MACE-MPA-0+D3(BJ) (machine-learned potential) run on Sr2CaS3 [#164] finished: atomic volume = 25.4 Å3/atom
PBEsol run on In2AlP2As [#156], +0.5% (0001) biaxial strain finished: atomic volume = 24.7 Å3/atom
HSE06 run on Rh2CuPb [#225] finished: atomic volume = 15.2 Å3/atom
LDA run on CaAsS3 [R-3] finished: atomic volume = 23.0 Å3/atom
HSE06 run on BaSrCaWO6 [F-43m] finished: atomic volume = 14.5 Å3/atom
PBEsol run on ZrCoNiSi2 [I-4m2], -1% uniaxial strain along [001] finished: atomic volume = 13.3 Å3/atom
PBEsol run on Mg2ScWO6 [#146] finished: atomic volume = 10.9 Å3/atom
PBEsol run on Cd2Hg2ZnS5 [#160] finished: atomic volume = 23.8 Å3/atom
r2SCAN run on Zr2TiAg [#131] finished: atomic volume = 19.9 Å3/atom
r²SCAN+D3(BJ)+SOC run on In2Ga2As3Sb [#156], uniaxially strained by -0.8% along [1-100] finished: atomic volume = 26.6 Å3/atom
rMS-RPBEl run on MgZn3S3Te [#38] finished: atomic volume = 23.2 Å3/atom
HSE06+D3(BJ) run on In3TeS2 [#12] finished: atomic volume = 28.6 Å3/atom